First-principles data

| Crystal | Space group | System | Functional | Remark | Thermoelectric power (TEP) at 600 K with doping of 1e+18 per cubic centimetre [μV/K] | Thermoelectric power (TEP) at 600 K with doping of 1e+19 per cubic centimetre [μV/K] | Thermoelectric power (TEP) at 600 K with doping of 1e+20 per cubic centimetre [μV/K] | Thermoelectric power (TEP) at 600 K with doping of 1e+21 per cubic centimetre [μV/K] |
|---|---|---|---|---|---|---|---|---|
| pekovite (SrSi2B2O8) | - | p-type transport | r²SCAN + spin-orbit coupling | The holes are so heavy that they may hop rather than move in bands, which the calculation assumes | 858 | 660 | 461 | 262 |
| La2GeI2 | P-3m1, #164 | p-type transport | r²SCAN + spin-orbit coupling | The undoped crystal's own electrons and holes change the coefficient by 10 μV/K or more up to 10¹⁹ per cm³ at 600 K and up to 10²⁰ at 900 K, and the second set's often at heavier doping and lower temperature too. Those values, of which some even have their sign reversed, hang on the gap, and on giving electrons and holes the same relaxation time. r2SCAN usually makes a gap too narrow. HSE06 gives these bands a gap of 0.55 eV | -169 | 428 | 369 | 175 |